Computed values

V7Mo (space group No. 123) / r²SCAN / mass density: 6.946 g cm⁻³ / mean distance to the closest neighbouring atom: 2.595 Å / cell parameter a: 3.009 Å / c: 11.95 Å / mean distance between the V site and its first-shell neighbors: 2.670 Å
ReCr8 (space group I4/mmm) / r²SCAN / mass density: 9.522 g cm⁻³ / mean distance to the closest neighbouring atom: 2.431 Å / cell parameter a: 8.573 Å / c: 2.857 Å / mean distance between the rhenium site and the 8 closest atoms: 2.516 Å
Cd2HgMg2S4Se (space group Imm2) / PET-OMAD-S (machine-learned potential) / mean atomic volume: 19.6 Å^3/atom
V2Co4PtGeSi4 (space group I4mm) / PBEsol+DMFT / maximum PM-phase persistent d-shell moment: 0.405 μ_B / largest unscreened (instantaneous) d-shell local moment: 1.879 μ_B / ratio of the quasiparticle effective mass to the band mass: 1.423
CI3F (space group No. 62), P = 4.5 GPa / r²SCAN+D3(BJ) / mean atomic volume: 25.6 Å^3/atom
VO (space group No. 189) / LAK / magnetic moment: 0.53 μB/atom
Ag4CdHgSn2S4Se4 (space group P1), at 3 GPa / HSE06 / cell parameter a: 7.258 Å / lattice parameter b: 7.293 Å / c: 8.169 Å / mass density: 5.896 g cm⁻³ / mean distance to the closest neighbouring atom: 2.469 Å / shortest Sn–X distance (X in the first shell): 2.394 Å
Sr3Cr2S8 (space group R-3m) / r²SCAN / magnetic moment: 0.15 μB/atom
Ba4Au2SbP (space group No. 10) / PBEsol (remark: without LO-TO splitting) / highest optical phonon frequency at Γ: 178 cm-1
SnC2N2Se2 (space group P-1) / r²SCAN+rVV10 / mass density: 3.713 g cm⁻³ / mean distance to the closest neighbouring atom: 1.494 Å / cell parameter a: 5.011 Å / lattice parameter b: 5.814 Å / c: 10.37 Å / mean distance between the Se site and its first-shell neighbors: 1.777 Å
Ba2ZnAg3Sn4 (space group No. 115), in the unit cell of Ba2MgAg3Sn4 / PBEsol / density of electronic states g(E) within roughly 0.2 eV on either side of the Fermi level: 0.437 states/eV per atom
NaGaCl3Br (space group No. 1), in the unit cell of AgGaCl3Br / HSE06 / computed direct gap E_g,dir: 5.636 eV
zinc-blende MgSe (space group F-43m), +3% biaxial strain in the (001) plane / r²SCAN / mean atomic volume: 26.6 Å^3/atom
VMoP2 (space group No. 194) / r²SCAN / density of electronic states g(E) within roughly 0.4 eV on either side of the Fermi level: 0.491 states/eV per atom
WTi2Al3 (space group No. 38), +2.4% uniaxial strain parallel to [001] / r²SCAN / density of electronic states g(E) within roughly 0.2 eV on either side of the Fermi level: 0.631 states/eV per atom / ΔE vs. the undeformed cell: 3.459 meV per atom / uniaxial stress (tension positive): 3.020 GPa
Co6Ag (space group C2/m), on the lattice of Co6Cu / PBEsol / density of electronic states g(E) within roughly 0.2 eV on either side of the Fermi level: 0.994 states/eV per atom / spin polarization around the Fermi energy: -69.08 % / largest atomic spin magnetic moment: 1.634 μ_B
Co2TaSi2 (space group No. 139), ε_biax = -1.2% in the (100) plane / PBEsol+DMFT / maximum PM-phase persistent d-shell moment: 0.099 μ_B / largest unscreened (instantaneous) d-shell local moment: 1.330 μ_B / ratio of the quasiparticle effective mass to the band mass: 1.208
HfRh4Cu2Si (space group No. 123) / optB88-vdW / enthalpy of formation: -0.57 eV/atom
Fe6In2SnPb3 (space group No. 44), P = 6 GPa / optB86b-vdW (remark: not the ground state) / density of electronic states g(E) within roughly 0.4 eV on either side of the Fermi level: 0.720 states/eV per atom / spin polarization around the Fermi energy: -35.70 % / largest atomic spin magnetic moment: 1.976 μ_B
SrPtGa6 (space group No. 123) / r²SCAN / mean atomic volume: 19.4 Å^3/atom
IrPt (space group I41/amd) / r²SCAN / single-crystal elastic constant C13: 242.5 GPa / single-crystal elastic constant C33: 491.0 GPa / single-crystal elastic constant C44: 163.7 GPa / Poisson's ratio ν_H in the Hill approximation: 0.305 / longitudinal sound velocity v_l (polycrystalline): 4.876 km s⁻¹ / aggregate shear-wave velocity V_S: 2.584 km s⁻¹
Y2Pt4ZnGa3 (space group P-4m2), -1.2% uniaxial strain along [110] / r²SCAN / density of electronic states g(E) within roughly 0.2 eV on either side of the Fermi level: 0.399 states/eV per atom / ΔE vs. the undeformed cell: 1.188 meV per atom / uniaxial stress (tension positive): -1.672 GPa
BaSrIrO4 (space group No. 63) / r²SCAN / cell parameter a: 5.625 Å / lattice parameter b: 13.02 Å / c: 5.629 Å / mass density: 7.755 g cm⁻³ / mean distance to the closest neighbouring atom: 2.171 Å
InFeIr2 (space group P4/mmm), P4/mmm order with 67% unlike pairs / r²SCAN-L / magnetic moment: 1.05 μB/atom
Li3VS3Te (space group No. 160) / DD-RSH-CAM / computed band-gap energy: 3.71 eV
YF3 (space group No. 59) / HSE06+BSE / binding energy of the lowest zero-momentum exciton: 1.313 eV / E_opt (first bright exciton): 8.032 eV / n(589 nm) with excitonic effects: 1.716 [experiment: YF3 (Pnma): refractive index 1.46 (at 2500 nm)]
Na2AgP (space group No. 63) / revPBE0 / mean atomic volume: 22.3 Å^3/atom
Be3Mg3SeTe5 (space group P3m1) / LDA / electron effective mass m*: 0.22 m_0
NaCaTlSi (space group F-43m) / rev-vdW-DF2 / enthalpy of formation: -0.16 eV/atom
SrGaP2O8 (space group No. 12) / PBEsol / mean atomic volume: 12.7 Å^3/atom
Ta4C3P (space group No. 166), in the unit cell of Zr4C3P / PET-OMat-S (machine-learned potential) / shear modulus (VRH average): 73.11 GPa / Young's modulus (Voigt–Reuss–Hill average): 187.2 GPa / single-crystal elastic constant C11: 254.3 GPa / single-crystal elastic constant C12: 73.22 GPa / single-crystal elastic constant C13: 83.68 GPa / single-crystal elastic constant C33: 289.9 GPa
CuSn2 (space group No. 225), in the unit cell of IrSn2 / r²SCAN / longitudinal sound velocity v_l (polycrystalline): 3.604 km s⁻¹ / aggregate shear-wave velocity V_S: 1.312 km s⁻¹ / elastic Debye temperature θ_D: 159.5 K